First-principles data

Task: estimate the transition-state theory on rev-vdW-DF2//r2SCAN+rVV10 result for tricarbonyl(trimethylenemethane)ruthenium adsorbed on a full inhibitor layer of methanesulfonic acid (bound by MeSO3H → CH3SO3* + ½ H2; 5.6 per nm²) on bare TiN(100) (1.78 nm² cell, gas at 10 Pa) (remark: not checked against measurements; its electronic state is in doubt; with estimated vibrations).
Answer: log10 θ_mol,eq (fractional, non-reactive) at 250 °C -11.3

Q: What does transition-state theory on HSE06-D3(BJ)//r2SCAN+rVV10 give for bis(cyclopentadienyl)ruthenium adsorbed on OH-terminated α-cristobalite SiO2(101) (single silanols, 4.9 OH/nm²) (1.63 nm² cell, gas at 10 Pa) (remark: not checked against measurements)?
A: The log10 θ_mol,eq (fractional, non-reactive) at 250 °C is -5.0.

Q: What does transition-state theory on optB88-vdW//r2SCAN+rVV10 give for HfCl4 adsorbed on a full inhibitor layer of aniline (bound by aniline + OH* → C6H6N* + H2O; 4.6 per nm²) on hydroxylated (-111) surface of monoclinic HfO2 with terminal and bridging OH coverages of 2.3 and 2.3 nm⁻², respectively (1.31 nm² cell, gas at 10 Pa) (remark: not checked against measurements; with estimated vibrations)?
A: The log10 θ_mol,eq (fractional, non-reactive) at 250 °C is -9.0.

Q: What does transition-state theory on rev-vdW-DF2//r2SCAN+rVV10 give for tetrakis(dimethylamido)hafnium adsorbed on a full inhibitor layer of 1,3-diisopropylimidazol-2-ylidene (bound by IiPr → C9H15N2* + ½ H2; 1.9 per nm²), less one molecule per cell, on clean Ru(0001) surface (1.57 nm² cell, gas at 10 Pa) (remark: not checked against measurements; it binds more strongly between the inhibitors; rates may be too high at low temperature; with estimated vibrations)?
A: The log10 θ_mol,eq (fractional, non-reactive) at 250 °C is -6.8.

Task: estimate the transition-state theory on rev-vdW-DF2//r2SCAN+rVV10 result for H2 adsorbed on a full inhibitor layer of benzenethiol (bound by PhSH → C6H5S* + ½ H2; 2.0 per nm²) on bare W(110) (1.48 nm² cell, gas at 10 Pa) (remark: r2SCAN+rVV10 missed its lab check on layers' densities and losses).
Answer: log10 θ_mol,eq (fractional, non-reactive) at 250 °C -7.4

Q: What does transition-state theory on r2SCAN+rVV10 give for bis(ethylcyclopentadienyl)ruthenium adsorbed on a full inhibitor layer of butyl(dimethylamino)dimethylsilane (bound by SiMe2(nBu)(NMe2) → SiC8H20N* + ½ H2; 1.3 per nm²), less one molecule per cell, on clean Cu(111) surface (1.48 nm² cell, gas at 10 Pa) (remark: not checked against measurements; with estimated vibrations)?
A: The log10 θ_mol,eq (fractional, non-reactive) at 250 °C is -4.4.